Simulation summary

PdRu (#123) / PET-OMAD-S (machine-learned potential) (remark: doubtful: the cell and its end members may not have kept one structure) / energy of mixing from Pd and Ru in the Fm-3m structure 227.4 meV/atom